First-principles data

β-KrF2 (P42/mnm) (at 1 GPa) was studied in GLLB-SC, where its theoretical E_gap equals 5.3 eV.

SiSe (Fm-3m, no. 225) was studied in vdW-DF, where its average volume per atom equals 23 Å³/atom.

Within BEEF-vdW, FeGa2Al6 (P-62m) (spins parallel) is found to have a density of states within about 0.4 eV of the Fermi energy of 0.344 states/eV per atom, a spin polarization around the Fermi energy of 3.51 % and a maximum atom-resolved spin moment of 0.507 μB.

tetragonal CHN (I4mm) (at 2 GPa) was studied in DFT-LDA, where its average volume per atom equals 9 Å³/atom.

Zr2Ag5 (I4/mmm, no. 139) was studied in DFT (PBEsol), where its density of states within about 0.2 eV of the Fermi energy equals 0.454 states/eV per atom.

Within HSE06 hybrid DFT, ScVFe2C (P4/mmm, no. 123) (remark: doubtful: it includes the strain energy of another functional's geometry) is found to have a formation enthalpy of 0.4 eV per atom.

Within r2SCAN meta-GGA, Nb4MoSi3C8 (P3m1, no. 156) (+0.8% (0001) biaxial strain) is found to have a strain perpendicular to the (0001) plane of -0.523 %.

InMnGe (P4/nmm) was studied in r2SCAN meta-GGA (remark: doubtful), where its average volume per atom equals 19 Å³/atom.